r2SCAN + transition-state theory with a kT/h prefactor gives a Ge dangling-bond centre with two Ge and one Si neighbours near the interface of SiO2 and relaxed Si0.25Ge0.75(001) (0.5 Å into the Si0.25Ge0.75 from interface 2, total charge -1, reaction: Ge-H + H in a bond of the channel → bare Ge + H2) (remark: one path at one site in one model; the bonds that change differ from those named; the products have a lower arrangement; the same calculation in HSE06 missed its lab check) a log10(k_reverse [s⁻¹]) at 125 °C, incl. ZPE of 9.9 and a log10(k_reverse [s⁻¹]) at 400 °C, incl. ZPE of 11.3.
HSE06 + transition-state theory with a kT/h prefactor predicts that a Si dangling bond (backed by three Si, a centre of the Pb family) near the interface of SiO2/Si(001) interface (0.9 Å into the Si from interface 1, total charge 0, reaction: Si-H + H2O → Si-OH + H2) (remark: one path at one site in one model; not checked against measurements) has a log10(k_reverse [s⁻¹]) at 125 °C, incl. ZPE of -12.1 and a log10(k_reverse [s⁻¹]) at 400 °C, incl. ZPE of -1.7.
RPBE + transition-state theory with a kT/h prefactor gives a Si dangling bond (backed by two Si and one Ge, a centre of the Pb family) near the interface of SiO2/Si0.5Ge0.5(001) strained to Si (0.9 Å into the Si0.5Ge0.5 from interface 1, total charge 0, reaction: Si-H + H′2 → Si-H′ + HH′) (remark: one path at one site in one model; the products have a lower arrangement; the same calculation in HSE06 missed its lab check) a log10(k_reverse [s⁻¹]) at 125 °C, incl. ZPE of -15.2 and a log10(k_reverse [s⁻¹]) at 400 °C, incl. ZPE of -3.5.
r2SCAN+rVV10 + transition-state theory with a kT/h prefactor predicts that a Si dangling bond (backed by three Si, a centre of the Pb family) near the interface of SiO2 on Si0.75Ge0.25(110) strained to Si (0.9 Å into the Si0.75Ge0.25 from interface 1, total charge 0, reaction: Si• + NH3 → Si-NH2 + H) (remark: one path at one site in one model; the bonds that change differ from those named; the released atom ends up bonded, not free; the products have a lower arrangement; not checked against measurements) has a log10(k_reverse [s⁻¹]) at 125 °C, incl. ZPE of 11.0 and a log10(k_reverse [s⁻¹]) at 400 °C, incl. ZPE of 12.0.
HISS + transition-state theory with a kT/h prefactor predicts that a regular Hf-O bond in the near-interface region of HfO2 on the (001) surface of Ge (1.8 Å into the amorphous HfO2 from interface 1, the upper (001) face of Ge against HfO2, total charge 0, reaction: among the atoms of Hf-O + H2O, a step that breaks Ge-Ge, O-Hf, O-Hf, Hf-O and O-H and forms Ge-O, Hf-O, Hf-O and O-H) (remark: one path at one site in one model; a more direct path may be much lower; an end point may not be fully relaxed; r2SCAN's zero-point terms may not suit the hybrids; not checked against measurements) has a log10(k_reverse [s⁻¹]) at 125 °C, incl. ZPE of -16.7 and a log10(k_reverse [s⁻¹]) at 400 °C, incl. ZPE of -4.4.
HISS + transition-state theory with a kT/h prefactor gives an As dangling bond (back-bonded to two Ga and one In) near the Al2O3/In0.5Ga0.5As(110) interface (1.0 Å into the In0.5Ga0.5As from interface 1, the upper (110) face of In0.5Ga0.5As against Al2O3, total charge 0, reaction: As• + NH3 → As-NH2 + H) (remark: one path at one site in one model; the released atom ends up bonded, not free; an end point may not be fully relaxed; more than one step, with one saddle converged; not checked against measurements) a log10(k_reverse [s⁻¹]) at 125 °C, incl. ZPE of 1.6 and a log10(k_reverse [s⁻¹]) at 400 °C, incl. ZPE of 6.4.
HSE06 + transition-state theory with a kT/h prefactor gives a threefold-coordinated C atom with one dangling bond and three Si neighbours, near the interface between SiO2 and the polar (0001) and (000-1) faces of 4H-SiC (model no. 2) (0.8 Å into the 4H-SiC from interface 2, the C face, (000-1), of 4H-SiC against SiO2, total charge 0, reaction: C• + H2 → C-H + H) (remark: one path at one site in one model; this method missed its lab check) a log10(k_reverse [s⁻¹]) at 125 °C, incl. ZPE of 10.6 and a log10(k_reverse [s⁻¹]) at 400 °C, incl. ZPE of 11.7.
HSE06+D3(BJ) + transition-state theory with a kT/h prefactor gives a near-interface O dangling bond back-bonded to three Hf for amorphous HfO2 on monolayer WS2 (1.8 Å into the amorphous HfO2 from interface 1, total charge 0, reaction: O-H + H′2 → O-H′ + HH′) (remark: one path at one site in one model; an end point may not be fully relaxed; more than one step, with one saddle converged; not checked against measurements) a log10(k_reverse [s⁻¹]) at 125 °C, incl. ZPE of 0.0 and a log10(k_reverse [s⁻¹]) at 400 °C, incl. ZPE of 5.5.